According to r²SCAN+U, Mn2Na4O5 (Fddd, #70) has a field gradient Vzz (Na) of 2.08 ×10²¹ V/m², a field gradient's asymmetry (Na) of 0.73, a quadrupole coupling size (Na) of 5.23 MHz, a highest NQR line (Na) of 2.84 MHz, a field gradient Vzz (Mn) of 3.04 ×10²¹ V/m² and a field gradient's asymmetry (Mn) of 0.78.

At the r²SCAN level, Au6Ag2Pd3 (C2/m, #12) shows a permittivity at 633 nm (ε1) of -7.3 and a permittivity at 633 nm (ε2) of 14.